DFT results

| Crystal | System | Theory | Remark | Result |
|---|---|---|---|---|
| amorphous Ga-Zn oxide (Ga:Zn = 5:1) | Ga atom (neighbours O at 1.82, 1.85, 1.87 and 1.87 Å; nearest metal Ga at 3.02 Å; 4.5 Å from the defect) at an O vacancy holding one H (charge 0; as H on metal; the missing O was bonded to 2 Ga and 1 Zn; nearest metals Ga at 1.8 Å, Zn at 2.0 Å, Ga at 2.2 Å, Ga at 2.6 Å and Ga at 2.8 Å) | HSE06 on r²SCAN geometries | a learned potential made the glass; this form is never the stable one in HSE06 | atomic s spin population ρ<sub>s</sub> in the PAW sphere 0.004 electrons; p-orbital spin population in the atom's PAW sphere 0.003 electrons; l = 2 spin population in the atom's PAW augmentation sphere 0.001 electrons |
| amorphous InGaZnO4 (cooled at 270 K/ps) | O atom (neighbours Ga at 1.89 Å (which has 4 O), Ga at 1.92 Å (4 O), In at 2.37 Å (6 O), In at 2.38 Å (4 O); 2.63 Å from the defect) at an O vacancy (charge +1; the missing O was bonded to 2 In and 1 Ga; nearest metals In at 2.0 Å, In at 2.1 Å, Ga at 2.3 Å, Ga at 3.5 Å and In at 3.8 Å) | HSE06 on r²SCAN geometries | a learned potential made the glass; this form is never the stable one in HSE06 | atomic s spin population ρ<sub>s</sub> in the PAW sphere 0.008 electrons; p-orbital spin population in the atom's PAW sphere 0.049 electrons |